CaMgO$_{8}$Ti$_{4}$ (space group Amm2) / GFN1-xTB (tight binding) / near-Fermi-level density of states (DOS, window half-width ≈ 0.4 eV) 0.963 states/eV per atom / G$_{VRH}$ 79.45 GPa / Young's modulus E in the Hill approximation 201.9 GPa / ω$_{max}$(Γ) of the simulation cell 665.2 cm-1 / polycrystalline Poisson's ratio ν (Hill average) 0.271 / longitudinal sound velocity v$_{l}$ (polycrystalline) 6.736 km/s
AsCNTi$_{3}$ (space group P$\bar{3}$m1), neutral titanium vacancy (next to 3 C), supercell of 48 atoms / DFT-r2SCAN / near-Fermi-level density of states (DOS, window half-width ≈ 0.4 eV) 0.367 states/eV per atom
Al$_{6}$La$_{2}$PtSi$_{4}$ (space group R$\bar{3}$m) / DFT-PBEsol / near-Fermi-level density of states (DOS, window half-width ≈ 0.4 eV) 0.298 states/eV per atom
alpha-O$_{3}$Ti$_{2}$, palladium atom occupying a titanium lattice site, 1 out of 16 / DFT-HSE06 / near-Fermi-level density of states (DOS, window half-width ≈ 0.4 eV) 0.192 states/eV per atom
As$_{2}$BGa$_{3}$N$_{2}$ (space group Cm) / DFT (LDA) / near-Fermi-level density of states (DOS, window half-width ≈ 0.4 eV) 0.062 states/eV per atom
AgSc$_{2}$Si$_{2}$ (space group P4/mbm) / AM05+U / near-Fermi-level density of states (DOS, window half-width ≈ 0.4 eV) 0.493 states/eV per atom
Hf$_{2}$Zn (space group I4/mmm) / r2SCAN+SOC / near-Fermi-level density of states (DOS, window half-width ≈ 0.4 eV) 0.636 states/eV per atom
LaScP (space group I4/mmm) / DFT-PBEsol / near-Fermi-level density of states (DOS, window half-width ≈ 0.4 eV) 1.213 states/eV per atom / G$_{VRH}$ 29.97 GPa / Young's modulus E in the Hill approximation 79.23 GPa / elastic modulus C$_{11}$ 113.6 GPa / elastic modulus C$_{12}$ 49.00 GPa / elastic modulus C$_{13}$ 55.45 GPa
AsGa$_{4}$N$_{3}$ (space group Pm), neutral nitrogen vacancy (site 4 of 6), supercell of 32 atoms / DFT-PBEsol / near-Fermi-level density of states (DOS, window half-width ≈ 0.4 eV) 0.123 states/eV per atom
V2Ir3Al (space group P4/mmm) / DFT-r2SCAN / near-Fermi-level density of states (DOS, window half-width ≈ 0.4 eV) 0.732 states/eV per atom
Ca$_{2}$Cu$_{4}$Ge$_{3}$Pt (space group P$\bar{4}$m2), neutral platinum antisite on the germanium site (4-fold site), supercell of 30 atoms / MS1 / near-Fermi-level density of states (DOS, window half-width ≈ 0.4 eV) 0.399 states/eV per atom
Al$_{9}$Ca$_{2}$Y (space group R$\bar{3}$m) / DFT-HSE06 (remark: doubtful) / near-Fermi-level density of states (DOS, window half-width ≈ 0.4 eV) 0.332 states/eV per atom
Mo$_{4}$NbTa$_{3}$ (space group P4/mmm), titanium atom occupying a niobium lattice site, 1 out of 4 / DFT-PBEsol / near-Fermi-level density of states (DOS, window half-width ≈ 0.4 eV) 0.753 states/eV per atom
Ge$_{6}$SiSn$_{5}$ (space group P1), neutral germanium antisite on the tin site (next to 1 Ge, 2 Si and 1 Sn), supercell of 24 atoms / DFT-PBEsol / near-Fermi-level density of states (DOS, window half-width ≈ 0.4 eV) 0.118 states/eV per atom
ScHf5N5 (space group P-1), O substituting for N (site 2 of 3), 1 in 15 / vdW-DF-cx / near-Fermi-level density of states (DOS, window half-width ≈ 0.4 eV) 0.332 states/eV per atom
Al$_{5}$NiTi (space group P4/mmm) / DFT-HSE06 / near-Fermi-level density of states (DOS, window half-width ≈ 0.4 eV) 0.365 states/eV per atom